Compound	Case	Method	Remark	Result
clean Si(100) surface with the p(2×2) buckled-dimer reconstruction	recoil ejection of Si from the surface, kick 25° from the outward normal at a random open azimuth to the Si atom, which has 3 Si-Si bonds to the surface and is outermost, 1.18 nm² cell at 0 K	r2SCAN+rVV10 on r2SCAN geometries	the same calculation in r2SCAN missed its lab check on differences between elements' cohesive energies	energy to remove a neutral Si atom to infinity without relaxation 6.47 eV
α-cristobalite SiO2(101) with 4.9 single silanols per nm², then modified (added HCl: 1.2 per nm²)	recoil ejection of Cl from the surface, kick along the outward normal to the Cl atom, which has no covalent bonds to the surface and is outermost, 1.63 nm² cell at 0 K	PBEsol on r2SCAN geometries	not checked against measurements; it's an ion on the surface but leaves neutral, so this includes moving an electron	energy to remove a neutral Cl atom to infinity without relaxation 5.84 eV